Relaxed structures from a DFT study of interstitial In near the interface of amorphous HfO2 on amorphous InGaZn4O7

They can include metastable forms and reference structures, such as a clean host or a free molecule. Learned potentials proposed many of the starting structures, and made any amorphous part.

A periodic cell (Ga11Hf40In12O157Zn44, charge +1), relaxed in HSE06:
264
Lattice="11 0 0 0 11 0 0 0 26.5684" pbc="T T T"
O 4.324 8.678 0.132
O 2.959 6.494 0.604
O 10.976 7.131 0.566
In 1.448 2.563 0.842
O 6.735 8.962 0.926
O 9.69 9.5 0.933
Zn 7.321 7.099 1.146
Zn 0.093 10.837 1.064
O 1.844 10.017 1.325
Zn 5.925 1.791 1.422
O 1.286 4.52 1.428
O 6.171 5.546 1.416
Zn 2.805 8.382 1.411
O 5.152 10.992 1.53
In 7.953 10.49 1.611
O 10.851 1.609 2.03
Zn 4.398 6.057 1.953
Zn 3.289 0.087 2.118
Zn 10.165 7.912 2.201
O 7.809 1.415 2.332
O 2.609 1.89 2.446
Zn 5.491 9.153 2.52
O 5.401 3.206 2.594
O 8.89 4.117 2.707
Ga 9.288 2.358 2.792
Zn 6.91 4.349 2.755
O 8.427 7.249 2.808
O 4.166 7.829 2.855
Zn 1.464 5.185 3.188
O 3.445 5.428 3.599
O 7.015 9.94 3.585
Zn 0.981 1.859 3.716
In 3.727 3.223 3.718
O 0.109 6.509 3.665
O 10.261 9.175 3.93
O 3.957 10.591 3.977
In 9.041 5.702 4.134
Zn 5.754 0.247 4.373
O 1.719 3.545 4.414
Zn 8.205 8.669 4.433
O 9.96 1.878 4.52
Ga 3.606 7.054 4.589
O 2.176 8.358 4.597
O 7.104 4.866 4.659
Zn 10.142 10.944 4.731
Ga 0.393 7.951 4.783
O 4.992 2.086 5.04
O 1.279 0.316 5.087
Ga 2.733 10.038 5.162
Zn 6.347 3.362 5.507
O 8.275 7.191 5.681
O 5.05 7.397 5.67
Zn 1.047 4.686 5.901
O 10.049 4.96 5.863
Zn 9.566 3.067 6.104
Zn 6.518 6.153 6.081
O 8.894 10.415 6.111
O 2.38 6.087 6.269
O 6.006 10.862 6.367
Ga 1.191 1.35 6.643
O 0.08 7.928 6.583
O 7.767 2.422 6.744
Zn 5.367 8.989 6.726
Zn 4.668 1.31 6.77
Ga 7.68 0.512 6.929
O 0.473 2.993 6.922
O 5.365 4.526 6.906
O 3.31 9.521 6.872
In 9.467 6.56 7.319
O 2.853 1.137 7.408
Zn 10.177 9.563 7.352
Zn 3.706 5.299 7.486
Zn 1.984 7.646 7.551
O 0.135 0.278 7.706
O 7.655 5.511 7.997
O 6.352 8.337 8.332
In 6.597 3.656 8.415
O 5.247 2.028 8.502
Ga 2.674 10.459 8.46
O 7.703 0.254 8.737
Zn 0.657 3.891 8.714
O 10.705 5.583 8.722
O 9.399 8.387 8.744
O 3.505 6.889 8.846
O 1.49 9.077 8.843
O 2.623 4.15 8.91
Zn 3.331 2.354 9.205
Ga 0.268 0.918 9.432
Zn 4.645 8.354 9.431
Zn 5.758 0.528 9.592
In 6.755 6.459 9.593
O 4.207 10.248 9.589
O 2.064 0.769 9.831
O 10.708 2.586 9.803
In 7.712 9.341 9.78
O 5.376 4.903 10.05
In 10.944 8.937 10.262
Zn 8.274 1.337 10.41
O 7.377 3.106 10.386
In 3.333 5.513 10.447
Ga 10.295 5.93 10.448
O 10.14 10.87 10.373
O 6.084 7.998 10.827
O 8.448 6.118 10.864
O 4.077 2.09 11.046
O 0.52 7.138 11.077
O 6.915 10.976 11.074
Zn 5.579 3.338 11.348
O 8.946 8.88 11.468
In 3.35 10.977 11.515
Zn 8.461 4.248 11.569
O 10.453 4.553 11.685
Zn 10.779 2.617 11.758
O 1.621 9.817 11.938
O 3.727 6.933 12.038
O 2.332 4.618 12.083
Zn 2.069 7.964 12.146
Zn 9.462 10.617 12.228
O 9.097 1.589 12.266
Zn 2.735 2.677 12.37
Zn 8.33 7.396 12.506
Ga 5.188 7.956 12.521
O 4.733 9.739 12.588
Zn 6.407 10.768 12.921
O 1.027 1.835 12.976
Zn 0.607 5.437 13.027
O 5.163 4.002 13.175
O 3.718 0.924 13.45
O 6.567 7.056 13.381
O 8.218 4.094 13.5
Zn 3.494 5.083 13.659
Zn 1.076 10.864 13.684
O 6.554 1.608 13.76
Ga 8.28 2.265 13.822
Zn 6.541 5.12 13.823
O 1.424 7.105 13.761
O 9.566 6.67 13.853
O 10.23 9.962 13.87
Zn 10.782 8.115 14.302
O 7.177 9.588 14.289
O 2.965 3.194 14.372
Hf 4.802 2.198 14.63
O 10.953 4.261 14.61
Zn 4.103 10.238 14.588
O 4.536 8.179 14.727
O 2.21 9.73 14.893
Hf 1.16 2.692 14.983
O 9.301 1.487 15.139
Hf 9.302 5.256 15.271
Hf 2.598 7.704 15.398
Hf 8.764 10.307 15.362
O 3.104 5.738 15.491
O 7.271 5.858 15.524
Hf 6.523 7.832 15.505
O 0.991 0.865 15.616
O 4.804 0.671 15.987
O 5.041 3.702 16.069
O 8.214 3.715 16.134
O 0.663 7.962 16.134
O 8.485 8.331 16.11
O 7.59 0.417 16.587
O 10.272 9.996 16.624
O 1.855 3.311 16.813
Hf 1.337 10.254 16.85
O 5.434 6.532 17.007
O 5.896 9.091 16.998
O 9.858 6.032 17.056
Hf 8.761 2.052 17.162
Hf 3.403 4.63 17.175
Hf 6.589 4.603 17.161
O 2.914 8.724 17.17
Hf 10.116 8.046 17.437
Hf 5.851 0.058 17.65
O 10.267 3.498 18.026
O 1.946 0.671 18.099
Hf 4.518 7.94 18.157
O 10.146 1.022 18.287
O 7.226 2.735 18.252
O 3.051 6.213 18.389
Hf 0.911 2.27 18.507
O 7.756 5.577 18.528
O 4.98 4.268 18.574
O 0.375 9.352 18.641
O 8.813 8.671 18.946
O 4.609 9.937 18.877
O 7.443 0.152 19.071
Hf 9.71 5.154 19.068
O 5.077 1.46 19.215
O 2.335 3.78 19.195
O 0.303 6.746 19.24
Hf 9.385 10.614 19.563
O 5.68 7.713 19.83
Hf 4.115 3.122 20.076
Hf 1.876 5.67 20.11
Hf 7.154 1.86 20.284
O 8.552 3.695 20.359
In 6.74 5.153 20.357
Hf 7.7 7.894 20.442
Hf 1.065 8.774 20.394
O 0.6 1.99 20.509
Hf 4.329 10.904 20.555
O 10.93 4.637 20.702
O 2.725 7.545 20.67
O 2.371 10.275 20.66
O 8.963 1.157 20.801
O 9.045 6.466 20.812
O 5.824 3.259 21.14
O 10.844 10.334 21.061
O 3.301 1.606 21.18
O 3.582 4.931 21.207
O 8.344 9.572 21.368
O 6.124 0.486 21.45
Hf 9.969 2.772 21.548
Hf 4.731 7.348 21.731
Hf 1.533 0.722 21.884
O 4.732 9.424 21.894
O 10.942 7.963 22.049
O 1.398 5.909 22.304
O 6.698 7.953 22.274
Hf 10.194 5.916 22.427
O 7.814 2.562 22.717
Hf 6.542 10.065 22.821
O 10.778 1.192 22.934
O 1.697 3.206 22.927
Hf 9.914 9.895 22.937
O 5.513 5.902 23.035
Hf 6.5 4.079 23.071
Hf 2.933 4.619 23.145
O 1.424 9.757 23.082
O 10.255 3.976 23.168
O 8.224 5.548 23.384
O 3.55 7.513 23.36
Hf 1.529 7.702 23.459
O 4.586 3.411 23.615
O 8.273 10.92 23.59
O 2.312 0.968 23.823
O 8.827 8.314 23.851
Hf 7.094 7.085 24.224
O 5.722 0.56 24.251
Hf 0.51 2.481 24.494
O 10.945 6.742 24.47
O 6.01 8.883 24.565
Hf 7.745 1.527 24.684
O 2.483 5.748 24.781
Hf 4.019 1.883 24.89
Zn 9.141 4.182 24.891
O 10.697 9.778 24.872
O 7.171 3.648 25.001
O 9.519 2.147 25.125
Hf 1.786 10.435 25.1
O 2.055 8.406 25.303
Hf 3.929 7.232 25.441
O 5.631 6.22 25.505
O 2.391 2.962 25.566
O 0.002 4.149 25.691
Hf 9.862 8.119 25.688
O 3.642 0.056 25.785
O 8.23 6.984 25.971
O 0.788 0.961 26.07
Hf 5.536 10.208 26.112
O 7.272 0.412 26.349
O 5.122 2.611 26.367
Zn 5.891 4.426 26.356
Hf 1.115 5.692 26.359

A periodic cell (Ga11Hf40In12O157Zn44, charge +2, net moment 1 μB), relaxed in HSE06:
264
Lattice="11 0 0 0 11 0 0 0 26.5684" pbc="T T T"
O 4.384 8.543 0.052
O 2.967 6.395 0.553
O 0.012 7.162 0.574
In 1.487 2.563 0.794
O 6.69 8.993 1
O 9.675 9.519 0.958
O 1.855 9.984 1.138
Zn 0.083 10.859 1.056
Zn 7.316 7.165 1.227
O 6.117 5.624 1.265
Zn 5.881 1.787 1.43
O 1.255 4.495 1.396
Zn 2.849 8.36 1.364
O 5.108 10.989 1.554
In 7.935 10.501 1.675
O 10.836 1.625 1.985
Zn 4.376 6.033 1.982
Zn 3.24 0.059 2.109
Zn 10.165 7.921 2.24
O 7.768 1.442 2.344
O 2.603 1.877 2.403
O 5.334 3.306 2.462
O 8.858 4.141 2.646
Zn 5.456 9.16 2.639
Zn 6.882 4.391 2.676
Ga 9.269 2.381 2.767
O 8.421 7.263 2.821
O 4.119 7.819 2.821
Zn 1.43 5.17 3.171
O 3.414 5.419 3.581
O 0.095 6.513 3.637
O 7.003 9.952 3.624
Zn 0.956 1.868 3.69
In 3.72 3.228 3.697
O 10.262 9.178 3.927
O 3.944 10.572 3.958
In 9.018 5.7 4.128
Zn 5.738 0.28 4.378
O 1.705 3.541 4.378
O 9.953 1.891 4.483
Zn 8.218 8.727 4.533
O 7.054 4.894 4.578
Ga 3.546 7.02 4.624
O 2.157 8.363 4.563
Zn 10.157 10.958 4.723
Ga 0.386 7.942 4.781
O 5.008 2.112 4.988
O 1.268 0.318 5.064
Ga 2.72 10.031 5.16
Zn 6.375 3.385 5.497
O 5.051 7.421 5.601
O 8.27 7.177 5.683
O 10.055 4.956 5.835
Zn 1.056 4.679 5.885
Zn 6.498 6.168 6.046
Zn 9.578 3.062 6.097
O 8.88 10.382 6.071
O 2.411 6.093 6.216
O 5.989 10.88 6.362
Ga 1.192 1.344 6.633
O 0.089 7.915 6.582
Zn 4.669 1.358 6.748
O 7.773 2.415 6.711
Zn 5.363 8.993 6.688
Ga 7.682 0.506 6.898
O 0.481 2.994 6.911
O 5.387 4.542 6.892
O 3.292 9.481 6.861
In 9.476 6.537 7.313
Zn 10.184 9.562 7.332
O 2.86 1.109 7.371
Zn 3.709 5.283 7.478
Zn 1.995 7.656 7.542
O 0.114 0.29 7.698
O 7.695 5.473 7.996
O 6.36 8.318 8.281
In 6.62 3.639 8.406
Ga 2.693 10.451 8.448
O 5.238 2.035 8.503
O 7.725 0.252 8.712
Zn 0.671 3.873 8.711
O 10.73 5.571 8.722
O 9.394 8.386 8.72
O 3.489 6.874 8.837
O 1.493 9.081 8.849
O 2.638 4.139 8.894
Zn 3.339 2.348 9.215
Ga 0.295 0.908 9.433
Zn 4.654 8.337 9.351
Zn 5.8 0.507 9.53
In 6.77 6.433 9.562
O 4.241 10.239 9.56
In 7.704 9.329 9.745
O 2.098 0.768 9.814
O 10.764 2.578 9.852
O 5.383 4.896 10.071
In 10.91 8.908 10.217
Zn 8.295 1.338 10.399
O 7.383 3.094 10.405
In 3.342 5.487 10.439
Ga 10.31 5.894 10.447
O 10.183 10.868 10.401
O 6.094 7.996 10.773
O 8.46 6.106 10.866
O 4.054 2.108 11.091
O 0.511 7.133 11.089
O 6.936 10.981 11.064
Zn 5.584 3.334 11.36
O 8.941 8.883 11.453
In 3.435 10.995 11.484
Zn 8.471 4.235 11.57
O 10.462 4.542 11.721
Zn 10.803 2.599 11.805
O 1.726 9.824 11.933
O 2.32 4.62 12.108
O 3.754 6.896 12.081
Zn 2.102 7.952 12.06
Zn 9.428 10.612 12.22
O 9.107 1.596 12.283
Zn 2.725 2.677 12.427
Ga 5.21 7.974 12.429
Zn 8.341 7.387 12.465
O 4.77 9.748 12.588
Zn 6.43 10.787 12.916
Zn 0.636 5.495 13.003
O 1.006 1.793 13.129
O 5.178 4.008 13.222
O 6.557 7.109 13.375
O 3.748 0.93 13.5
O 8.23 4.12 13.527
Zn 1.103 10.802 13.541
Zn 3.515 5.126 13.647
O 1.434 7.21 13.73
O 6.553 1.614 13.787
Ga 8.273 2.277 13.816
Zn 6.552 5.169 13.792
O 9.549 6.714 13.86
O 10.255 10 13.874
Zn 10.774 8.144 14.31
O 7.221 9.624 14.321
O 2.976 3.212 14.399
O 10.984 4.338 14.639
Zn 4.103 10.29 14.626
Hf 4.811 2.222 14.66
O 4.527 8.307 14.803
Hf 1.149 2.778 15.038
O 2.123 9.962 15.025
O 9.268 1.497 15.155
Hf 9.293 5.293 15.254
Hf 2.586 7.795 15.361
Hf 8.823 10.336 15.4
O 3.112 5.85 15.482
O 7.257 5.913 15.527
Hf 6.567 7.919 15.455
O 4.84 0.703 16.053
O 5.031 3.721 16.146
O 8.217 3.748 16.146
O 0.676 7.886 16.138
O 8.512 8.37 16.152
O 0.809 1.274 16.261
O 10.359 9.996 16.628
O 7.636 0.396 16.677
O 1.904 3.535 16.794
O 5.35 6.466 17.012
O 5.934 9.074 17.027
Hf 1.385 10.347 16.986
Hf 6.594 4.625 17.116
O 9.77 6.045 17.079
Hf 8.786 2.082 17.177
Hf 3.456 4.794 17.186
O 2.963 8.762 17.178
Hf 10.18 8.046 17.462
Hf 5.888 0.045 17.688
O 10.24 3.509 18.067
Hf 4.534 7.932 18.132
O 2.147 0.648 18.298
O 10.132 1.015 18.327
Hf 0.985 2.247 18.297
O 7.25 2.766 18.281
O 3.052 6.295 18.507
O 7.675 5.62 18.591
O 0.51 9.308 18.639
O 5.025 4.378 18.67
O 8.892 8.737 19.014
O 4.771 9.815 19.021
O 2.324 3.801 19.141
Hf 9.655 5.16 19.054
O 7.426 0.188 19.162
O 5.049 1.458 19.207
O 0.211 6.716 19.217
Hf 9.36 10.709 19.623
O 5.785 7.405 19.852
Hf 4.038 3.12 20.073
Hf 1.81 5.632 20.142
In 6.521 5.146 20.191
Hf 7.138 1.935 20.335
O 0.623 1.984 20.405
O 8.494 3.767 20.459
Hf 7.73 8.024 20.482
Hf 1.059 8.812 20.456
Hf 4.319 10.96 20.561
O 10.883 4.678 20.682
O 2.388 10.286 20.731
O 2.668 7.523 20.825
O 8.95 1.259 20.873
O 8.793 6.448 20.896
O 5.808 3.382 21.076
O 10.84 10.358 21.07
O 3.318 1.645 21.238
O 3.362 4.729 21.276
O 8.352 9.669 21.437
O 6.087 0.546 21.47
Hf 10.094 2.833 21.463
Hf 4.669 7.51 21.7
Hf 1.516 0.78 21.868
O 4.698 9.498 21.946
O 5.791 5.757 22.043
O 10.922 7.881 21.991
O 1.306 5.798 22.344
O 6.677 8.058 22.32
Hf 10.079 5.939 22.483
O 7.495 2.554 22.838
O 1.441 2.991 22.778
O 10.729 1.11 22.943
Hf 6.558 10.156 22.856
Hf 9.958 9.973 22.984
O 10.123 3.979 23.14
O 1.34 9.652 23.086
Hf 6.422 4.151 23.203
Hf 2.684 4.409 23.183
O 3.645 7.292 23.357
Hf 1.554 7.599 23.412
O 8.18 5.601 23.47
O 4.513 3.485 23.622
O 8.275 10.947 23.667
O 2.354 0.853 23.797
O 8.931 8.344 23.859
O 5.693 0.582 24.257
Hf 7.23 7.247 24.28
Hf 0.392 2.389 24.52
O 10.938 6.77 24.473
O 6.115 8.962 24.6
Hf 7.659 1.551 24.749
O 2.395 5.704 24.741
Hf 4.015 1.826 24.843
Zn 9.111 4.179 24.943
O 5.635 6.009 24.94
O 10.727 9.849 24.96
O 7.2 3.67 25.124
Hf 1.818 10.369 25.12
O 9.472 2.115 25.155
O 2.159 8.339 25.222
O 2.342 3.005 25.359
Hf 3.929 7.08 25.42
O 10.964 4.143 25.645
O 3.649 0.044 25.816
Hf 9.913 8.19 25.754
O 8.221 7.132 26.032
O 0.832 0.983 26.059
Hf 5.52 10.186 26.179
O 5.069 2.583 26.324
Hf 1.079 5.675 26.349
O 7.218 0.421 26.399
Zn 5.863 4.386 26.368

A periodic cell (Ga11Hf40In12O157Zn44, charge +2, net moment 1 μB), relaxed in HSE06:
264
Lattice="11 0 0 0 11 0 0 0 26.5684" pbc="T T T"
O 4.383 8.541 0.077
O 2.94 6.364 0.596
O 10.965 7.096 0.6
In 1.485 2.52 0.857
O 6.704 8.986 1.004
O 9.695 9.496 0.954
Zn 0.129 10.791 1.145
Zn 7.322 7.151 1.231
O 6.151 5.59 1.306
O 1.879 9.948 1.31
Zn 5.899 1.784 1.436
O 1.178 4.462 1.411
Zn 2.858 8.32 1.401
In 7.953 10.499 1.649
O 5.126 10.984 1.569
O 10.852 1.585 2.038
Zn 4.396 6.008 1.985
Zn 3.274 0.042 2.168
Zn 10.171 7.89 2.247
O 7.795 1.426 2.355
O 2.62 1.86 2.462
O 5.364 3.273 2.523
Zn 5.481 9.153 2.632
O 8.877 4.119 2.699
Zn 6.903 4.375 2.707
Ga 9.287 2.36 2.802
O 8.425 7.25 2.84
O 4.164 7.793 2.851
Zn 1.439 5.161 3.158
O 3.421 5.408 3.592
O 7.03 9.95 3.625
Zn 0.972 1.859 3.731
In 3.733 3.221 3.725
O 0.109 6.503 3.668
O 10.275 9.175 3.939
O 3.981 10.556 4.004
In 9.029 5.695 4.153
Zn 5.771 0.268 4.393
O 1.718 3.54 4.4
O 9.966 1.877 4.524
Zn 8.229 8.714 4.522
O 7.069 4.888 4.616
Ga 3.572 7.017 4.628
O 2.178 8.358 4.586
Ga 0.403 7.943 4.792
Zn 10.164 10.944 4.755
O 5.019 2.099 5.019
O 1.289 0.31 5.09
Ga 2.739 10.024 5.185
Zn 6.379 3.376 5.514
O 5.053 7.404 5.649
O 8.28 7.183 5.698
Zn 1.058 4.691 5.889
O 10.055 4.957 5.864
Zn 9.585 3.062 6.124
Zn 6.514 6.162 6.079
O 8.892 10.383 6.106
O 2.411 6.094 6.232
O 6.007 10.869 6.376
Ga 1.205 1.353 6.647
O 0.098 7.923 6.591
O 7.778 2.417 6.731
Zn 5.368 8.987 6.724
Zn 4.683 1.332 6.766
Ga 7.69 0.505 6.929
O 0.499 3.004 6.916
O 5.376 4.529 6.901
O 3.306 9.493 6.888
In 9.476 6.561 7.332
O 2.869 1.122 7.391
Zn 10.203 9.563 7.373
Zn 3.715 5.303 7.49
Zn 2.001 7.668 7.557
O 0.113 0.305 7.694
O 7.666 5.503 7.999
O 6.359 8.336 8.318
In 6.596 3.663 8.43
O 5.248 2.036 8.505
Ga 2.686 10.465 8.472
O 7.711 0.259 8.735
Zn 0.67 3.897 8.716
O 10.73 5.595 8.72
O 9.406 8.388 8.749
O 3.503 6.9 8.828
O 1.471 9.107 8.841
O 2.637 4.159 8.908
Zn 3.341 2.363 9.217
Ga 0.273 0.928 9.429
Zn 4.655 8.358 9.422
Zn 5.767 0.533 9.591
In 6.773 6.465 9.589
O 4.213 10.253 9.597
O 2.074 0.79 9.821
O 10.707 2.596 9.792
In 7.721 9.348 9.78
O 5.384 4.916 10.056
In 10.946 8.95 10.281
Zn 8.283 1.347 10.412
O 7.379 3.114 10.393
In 3.339 5.533 10.445
Ga 10.312 5.943 10.445
O 10.145 10.886 10.374
O 6.109 8.015 10.81
O 8.464 6.131 10.861
O 4.09 2.097 11.062
O 0.531 7.15 11.088
O 6.924 10.987 11.073
Zn 5.589 3.355 11.373
O 8.959 8.892 11.472
In 3.361 10.991 11.528
Zn 8.477 4.259 11.562
Zn 10.78 2.627 11.748
O 10.47 4.565 11.676
O 1.629 9.838 11.944
O 3.734 6.978 11.994
O 2.353 4.647 12.093
Zn 2.078 7.986 12.157
Zn 9.465 10.634 12.232
O 9.1 1.604 12.273
Zn 2.743 2.702 12.36
Zn 8.353 7.403 12.508
Ga 5.204 7.971 12.489
O 4.746 9.745 12.587
O 1.047 1.843 12.941
Zn 6.409 10.787 12.92
Zn 0.616 5.46 13.021
O 5.177 4.014 13.209
O 6.573 7.077 13.369
O 3.743 0.912 13.479
O 8.227 4.113 13.491
Zn 3.499 5.073 13.686
Zn 1.083 10.868 13.682
O 6.553 1.618 13.774
Ga 8.276 2.287 13.825
Zn 6.563 5.144 13.816
O 1.431 7.128 13.774
O 9.566 6.683 13.88
O 10.233 9.969 13.872
Zn 10.786 8.127 14.323
O 7.185 9.604 14.29
O 2.977 3.188 14.362
O 10.947 4.272 14.578
Zn 4.116 10.23 14.602
Hf 4.803 2.189 14.654
O 4.534 8.189 14.749
Hf 1.15 2.699 14.948
O 2.217 9.736 14.911
O 9.282 1.497 15.147
Hf 9.314 5.255 15.284
Hf 2.596 7.714 15.417
Hf 8.771 10.341 15.358
O 3.098 5.747 15.501
O 7.289 5.889 15.522
Hf 6.539 7.861 15.48
O 0.979 0.87 15.576
O 4.818 0.669 16.026
O 8.162 3.716 16.104
O 8.485 8.367 16.13
O 5.026 3.682 16.152
O 0.667 7.985 16.168
O 7.585 0.419 16.613
O 10.275 10.03 16.62
O 1.822 3.357 16.744
Hf 1.336 10.287 16.841
O 5.44 6.536 16.991
O 5.905 9.099 16.99
O 9.86 6.067 17.072
Hf 8.74 2.082 17.181
Hf 3.412 4.623 17.174
Hf 6.603 4.639 17.157
O 2.941 8.746 17.203
Hf 10.098 8.095 17.448
Hf 5.881 0.065 17.67
O 10.227 3.513 17.867
O 1.952 0.735 18.042
Hf 4.546 7.94 18.131
O 10.154 1.068 18.294
O 7.251 2.817 18.31
O 3.044 6.229 18.392
Hf 0.913 2.33 18.46
O 7.757 5.629 18.548
O 0.359 9.412 18.648
O 5.046 4.395 18.671
O 2.478 3.738 19.017
Hf 9.72 5.129 19.038
O 8.806 8.74 18.985
O 4.779 9.846 18.98
O 7.523 0.292 19.113
O 5.015 1.444 19.16
O 0.301 6.831 19.315
Hf 9.431 10.696 19.593
O 5.694 7.505 19.864
Hf 1.874 5.619 20.048
Hf 4.106 3.071 20.065
In 6.5 5.235 20.235
O 0.202 4.378 20.262
Hf 7.277 1.963 20.38
O 8.706 3.727 20.372
Hf 1.048 8.729 20.37
O 0.734 1.852 20.453
Hf 7.743 7.912 20.471
Hf 4.347 10.944 20.547
O 2.404 10.239 20.613
O 2.722 7.503 20.756
O 9.083 1.254 20.9
O 9.075 6.509 20.887
O 5.854 3.389 21.079
O 10.89 10.309 21.076
O 3.291 4.643 21.23
O 3.349 1.6 21.274
O 6.157 0.527 21.406
O 8.366 9.614 21.415
Hf 10.246 2.898 21.458
Hf 4.628 7.533 21.716
Hf 1.574 0.641 21.901
O 4.691 9.55 21.986
O 10.981 8.036 22.115
O 5.459 5.772 22.253
O 1.253 5.863 22.299
O 6.671 8.03 22.306
Hf 9.914 6.223 22.721
O 7.491 2.519 22.782
O 1.31 3.047 22.821
Hf 6.551 10.134 22.802
Hf 9.939 9.948 22.92
O 10.789 1.004 22.981
O 10.028 4.217 22.977
Hf 6.362 4.131 23.15
Hf 2.611 4.446 23.106
O 1.615 9.694 23.123
O 7.984 5.598 23.426
O 3.618 7.45 23.433
Hf 1.573 7.634 23.454
O 4.437 3.468 23.633
O 8.266 10.85 23.689
O 8.984 8.088 23.753
O 2.297 0.959 23.878
O 5.693 0.599 24.247
Hf 7.125 7.227 24.294
Hf 0.465 2.259 24.573
O 10.976 6.734 24.576
O 6.124 8.984 24.594
Hf 7.646 1.519 24.692
O 2.404 5.687 24.728
Zn 9.134 4.07 24.807
Hf 4.015 1.855 24.882
O 10.737 9.732 24.852
O 9.491 2.074 25.057
O 7.193 3.628 25.067
O 5.598 6.026 25.077
Hf 1.845 10.34 25.124
O 2.077 8.309 25.336
O 2.341 2.948 25.524
Hf 3.888 7.073 25.459
O 10.976 4.088 25.574
O 3.656 0.016 25.812
Hf 9.917 8.14 25.76
O 8.186 7.158 26.02
O 0.816 0.871 26.122
Hf 5.526 10.182 26.175
Hf 1.056 5.624 26.33
O 7.223 0.425 26.39
O 5.09 2.594 26.36
Zn 5.906 4.389 26.353
